Computed values

Compound & Space group & Method & Result \\
\hline
C₁₆H₆Cl₁₄Si₂ & P1̄ & r2SCAN+rVV10 & nearest neighbours (C–H) 1.08 Å; nearest neighbours (C–C) 1.38 Å; nearest neighbours (C–Cl) 1.71 Å; nearest neighbours (Si–C) 1.85 Å; nearest neighbours (Si–Cl) 2.03 Å \\
Zn₃Al & P4/mmm & r2SCAN meta-GGA & nearest neighbours (Zn–Zn) 2.73 Å; nearest neighbours (Al–Al) 2.76 Å \\
Fe₂Rh₄Ir₃ & C2/m & r2SCAN meta-GGA & nearest neighbours (Rh–Ir) 2.64 Å; nearest neighbours (Fe–Ir) 2.65 Å; nearest neighbours (Rh–Rh) 2.66 Å \\
NiCr₁₁S₁₆ & C2/m & r2SCAN meta-GGA & nearest neighbours (Cr–S) 2.36 Å; nearest neighbours (Ni–S) 2.38 Å \\